Calculated properties

G0W0@ωB97X-D3(BJ)//ωB97X-D3(BJ) run on gaseous GeCl3(acac), name: (acetylacetonato)trichlorogermane finished: EB of occupied level 19 (numbered from the HOMO, degenerate levels grouped) = 17.9 eV
a mean-field microkinetic model on RPBE//rev-vdW-DF2 (worse than guessing on published processes) run on thermal ALD of Ni on Ni(111) from Ni(CO)4, then H2, doses: 10 Pa for 2 s then 100 Pa for 10 s, with 5 s purges (remark: this model missed its lab check; the model has no sink for the precursor's carbon, so any that stays limits growth; unlimited, CVD-like growth from an endless supply of gas) finished: net Ni deposition per ALD cycle at 100 °C = 740 atoms/nm², net Ni deposition per ALD cycle at 200 °C = 80000 atoms/nm², net Ni deposition per ALD cycle at 300 °C = 170000 atoms/nm², net Ni deposition per ALD cycle at 400 °C = 160000 atoms/nm²
DD-PBE0 on HSE06 geometries run on beta-Si3N4, Hf–O defect pair (Hf_Si–O_N), charge 0, spin 1/2, on the N site with 3 Si at a mean 1.73 Å, about Cs symmetry, nucleus: Si with 1 O at 1.70 Å and 3 N at 1.70 to 1.71 Å, 3.29 Å from the atom with the most spin (remark: this charge is never the stable one; the isotropic part lacks core polarization) finished: A_iso(²⁹Si) = -10.6 MHz, silicon-29 dipolar hyperfine coupling constant (A∥ − A_iso)/2 = -0.92 MHz
r2SCAN+rVV10 run on polar orthorhombic (Pca21) ZrO2 with Y on 12.5% of the cation sites and compensating vacancies on 3.12% of the O sites, clamped to the polar phase's (111) plane at +2% biaxial strain, in its own lowest orientation, one quasi-random Zr28Y4O62 cell (remark: the best-oriented polar phase is strongly distorted) finished: effective number of nearest neighbors of Y = 6.9, mean bond length around Y = 2.313 Å, effective number of nearest neighbors of Zr = 6.3, mean bond length around Zr = 2.142 Å, effective number of nearest neighbors of O = 3.3, mean bond length around O = 2.157 Å
r2SCAN+rVV10 run on single Cl atom with free-standing divacancy-containing graphene, at the TS for diffusion through the layer (remark: bonds of the sheet break open) finished: M_tot (spin) = 1 Bohr magnetons
r2SCAN-D4/SMD//B3LYP-D4 run on cleavage of the Sc-O bond in Sc(OH)2(H2O)-OSi(OH)3 (a model cluster for Sc silicate) by aqueous HF, plus 3 explicit H2O, etchant conc. 1 M, route beginning with attachment of the incoming group to the metal (remark: this method missed its lab check; the metal has fewer neighbors than in many solids, so may react far more easily than its film; the metal may hold too few waters; ωB97M-V's barriers on metals are below measured ones; forms with a further bridge, which can be much lower, were left out) finished: largest free energy barrier at 25 °C measured from the reactants or any preceding minimum = 47.4 kJ mol⁻¹, log10(k_Eyring/s⁻¹) per bond at 25 °C with 1 mol/L etchant = 4.5
transition-state theory on RPBE with PBEsol's prefactor run on a single W adatom on Ru(0001) with Zn in a quarter of its top layer (remark: not checked against measurements; the added element's arrangement is assumed) finished: k_hop per path along the easiest direction (T = 25 °C) = 7.1e-18 s⁻¹, k_hop per path along the easiest direction (T = 100 °C) = 6.3e-12 s⁻¹, k_hop per path along the easiest direction (T = 250 °C) = 3.8e-05 s⁻¹, k_hop per path along the easiest direction (T = 400 °C) = 0.22 s⁻¹
r2SCAN+rVV10 run on H-covered GaN(0001) surface, reaction GeH4(g) + H* → GeH3* + H2(g) (exchange with a surface group; the molecule's H atom bonds to the surface group's H atom, and the rest of the molecule stays on the surface) at a surface Ga atom, 0.75 ML H coverage, 1.05 nm² surface cell finished: d(H–H) at the TS (bond formed) = 1.04 Å, TS bond length of the Ge–H bond that is cleaved = 1.82 Å, TS bond length of the Ga–H bond that is cleaved = 1.70 Å, lower bound on the magnitude of the imaginary frequency at the transition state = 605 1/cm
ωB97M-V//ωB97X-D3(BJ) run on gaseous YCl(NiPr2), name: chloro(diisopropylamido)yttrium (remark: not checked against measurements) finished: EA (adiabatic, to the rearranged anion) = 0.98 eV
optB88-vdW//rev-vdW-DF2 run on Hf(NH2)F2* + H* → Hf(NH2)F* + HF* step on the (100) surface of HfN with mixed Hf/N termination (remark: the same calculation in rev-vdW-DF2 missed its lab check; freeing the products takes more than this barrier; only an estimate, as no saddle converged; a reactant or product has no intact minimum) finished: transition-state energy relative to the separately adsorbed reactants = 2.73 eV
LAK on r2SCAN geometries run on amorphous InGaZnO_x (In/Ga/Zn molar ratio 1/3/6), O atom (bonded to 2 Ga and 2 Zn at 1.89 to 2.50 Å), defect-free, melt-quenched sample 6 (remark: such values missed their lab check; a learned potential made the glass) finished: C_Q(¹⁷O) = -2.54 MHz
HSE run on C_i near the SiO2/4H-SiC(0001) and (000-1) interfaces (structure model 3), 1.5 Å into the 4H-SiC from interface 1, the Si face, (0001), of 4H-SiC against SiO2, bonded to 2 C + 1 Si at charge +2, bonded to 1 C + 3 Si at charge -2, Fermi level at the VBM of 4H-SiC, against graphite (remark: one site in one model; not checked against measurements) finished: ΔEf, charge state +2 = 3.01 eV, ΔEf, charge state 0 = 4.60 eV
LAK + Landauer transport run on P at the Σ9 (114)[1-10] symmetric tilt grain boundary in fcc Cu, substituting for Cu, 3.69 solute atoms per nm² (remark: the same calculation in r2SCAN missed its lab check on pure metals' clean boundaries; a lower structure may exist; may not be converged) finished: increase in resistance-area product over the clean boundary = 0.287 fΩ m², resistance–area product (RA) = 0.409 fΩ m², ⟨R⟩, average electron reflection probability = 31.6 %, G/A (Landauer) = 0.7728 ×10¹⁵ S/m²
r2SCAN+rVV10 run on bare Ir(111), N atom (in C8H24N4Ta; bonded to 2 C and Ta; one of 2 alike) of the adsorbed product of the step Ta(NMe2)5 → Ta(NMe2)4* + NMe2*, coverage 0.98 per nm² (remark: the product may have lower forms) finished: min. N-C bond distance = 1.44 Å, max. N-C bond distance = 1.45 Å, interatomic distance between bonded N and Ta atoms = 2.02 Å, z coordinate relative to the highest non-hydrogen atom of the slab without adsorbate = 4.1 Å
HISS run on V_N–O pair near the Si3N4/Al0.25Ga0.75N heterointerface on the polar faces, 1.2 Å deep in a-Si3N4 beyond interface no. 1 (metal-polar Al0.25Ga0.75N(0001)) (remark: one site in one model; shallow levels aren't counted) finished: thermodynamically stable charge state for all Fermi levels in the Al0.25Ga0.75N gap = 1 e
r2SCAN with half a core hole run on amorphous InGaZnO_x (In/Ga/Zn molar ratio 3/1/1), O atom (neighbours Zn at 1.97 Å (which has 4 O), In at 2.10 Å (5 O), In at 2.20 Å (6 O)), non-defective cell, melt-quench realization 5, spectrum broadened by 1 eV, photon energies calibrated using the experimental ZnO peak (remark: such values missed their lab check; a learned potential made the glass) finished: O K-edge XANES onset energy at σ = 0.25 Mb = 531.21 eV, absorption-weighted mean photon energy ⟨E⟩ at the O K edge from 528 to 548 eV = 538.15 eV, energy of the 1st of 2 peaks in the oxygen K-edge X-ray absorption spectrum = 534.3 eV, O K-edge XAS peak position (peak 2 of 2) = 538.5 eV
r2SCAN+rVV10 run on (001) face of silicon (2×1 structure, rest of the surface covered with H), gain peak (mostly the symmetric Ge-H stretch of GeH3 bonded to Ge) in the infrared difference spectrum (after less before, reacting groups only, field normal to the surface, 20 cm-1 line width) of the step Ge2H6(g) → GeH3* + GeH3* (at the two atoms of one dimer (bare Si and bare Ge)), slab model with a cell area of 2.4 nm² (remark: the product may have lower forms) finished: harmonic frequency = 2119 1/cm
HSE06 on r2SCAN+rVV10 geometries run on tetragonal (P42/nmc) ZrO2 with Ge on 6.25% of the cation sites and Ce on 6.25% of the cation sites, stress-free, one quasi-random Zr28Ge2Ce2O64 cell (remark: not checked against measurements) finished: theoretical electronic band gap (counting any defect levels) = 4.10 eV
ωB97M-V//ωB97X-D3(BJ) run on gas-phase oxidative addition Ru(cod)(CO)2 + CH4 → RuH(CH3)(cod)(CO)2, cod: 1,5-cyclooctadiene (remark: this method missed its lab check on activation energies) finished: ΔH‡ (298 K, singlet path, vs. separated reactants) = 51.4 kJ mol⁻¹
LAK on r2SCAN geometries run on amorphous In-Ga-Zn oxide (In:Ga:Zn = 3:2:1), O atom (bonded to 4 In at 2.13 to 2.30 Å), defect-free, quenched sample 3 (remark: such values missed their lab check; a learned potential made the glass) finished: C_Q(¹⁷O) = -1.51 MHz
LAK on r2SCAN geometries run on a-In-Ga-O (cation ratio In:Ga = 1:2), O atom (bonded to 2 In and 1 Ga; 3.73 Å from the defect) at an O vacancy (charge 0; the missing O was bonded to 2 In and 1 Ga; nearest metals Ga at 1.5 Å, In at 1.8 Å, In at 2.3 Å, Ga at 3.4 Å and Ga at 3.4 Å) (remark: such values missed their lab check; a learned potential made the glass) finished: C_Q(¹⁷O) = 5.08 MHz
PBEsol on r2SCAN geometries run on VN (P-6m2), In migration by the vacancy mechanism, starting from In on N's site and a vacancy of N, whose lowest pair has In moved to V's site (remark: not checked against measurements; a structure wasn't relaxed in its final electronic state; an upper bound; activation energies built on it missed their lab check) finished: in-plane migration barrier, (001) plane = 3.66 eV, upper bound on the barrier to 3D long-range migration, Em = 4.19 eV, E_saddle,max (solute hops) − E_min (solute–vacancy pair) = 2.05 eV
r2SCAN ΔSCF on r2SCAN+rVV10 geometries run on clean (100) surface of TiN, Cl atom (in Cl4W; bonded to W, and to Ti of the surface; one of 4 alike) of the adsorbed product of the step WCl5 → WCl4* + Cl*, adsorbed at an areal density of 0.86/nm² (remark: not checked against measurements; may be in another magnetic state; the product may have lower forms) finished: Cl 2p3/2 binding energy shift relative to Cl bonded to H in gas-phase HCl (work function of the adsorbate-free surface added) = -5.55 eV, Cl 2p3/2 BE shift, initial-state part (adsorbate-free surface WF added, reference: Cl bonded to H in gas-phase HCl) = -1.60 eV, Cl 2p3/2 BE shift due to final-state effects, referenced to Cl bound to H in HCl vapor (WF of the adsorbate-free surface added to the BE) = -3.95 eV
HSE run on MgO (Fm-3m), N on O's site next to Na on Mg's site, charge 0, spin 1, about C2v symmetry, nucleus: Na with 5 O at 2.15 to 2.22 Å and 1 N at 2.24 Å, part of the defect, 2.24 Å from the atom with the most spin finished: e²qQ/h for ²³Na = 2.32 MHz, η_EFG = 0.16, spin-up minus spin-down electron count in the atom's Voronoi cell = 0.022 electrons, spin-up minus spin-down s occupation in the atom's PAW sphere = 0.001 electrons, atomic p spin population ρp (PAW sphere) = 0.005 electrons